Computed values

[rev-vdW-DF2] AgGaTe2 (No. 122) (remark: without LO-TO splitting): ω_max(Γ) = 173 1/cm
[MACE-MPA-0 (machine-learned potential)] ScIn2AlN4 (No. 160) (remark: without LO-TO splitting): ω_max(Γ) = 633 1/cm
[PBEsol] stannite Cu2ZnGeSe4 (remark: without LO-TO splitting): ω_max(Γ) = 260 1/cm
[r²SCAN] YMn2Ga2C (No. 123), ε_[100] = -1%, uniaxial (remark: without LO-TO splitting): ω_max(Γ) = 554 1/cm
[Stillinger-Weber (force field)] CdHgZn2Se4 (No. 160) (remark: without LO-TO splitting): ω_max(Γ) = 321 1/cm
[r²SCAN] ScAl4N5 (I-4m2) (remark: without LO-TO splitting): ω_max(Γ) = 839 1/cm
[PET-OMat-S (machine-learned potential)] Ta3NbW2Mo2 (Pmm2) (remark: without LO-TO splitting): ω_max(Γ) = 240 1/cm
[HSE06] Heusler FeCo2In (Fm-3m) (remark: without LO-TO splitting): ω_max(Γ) = 227 1/cm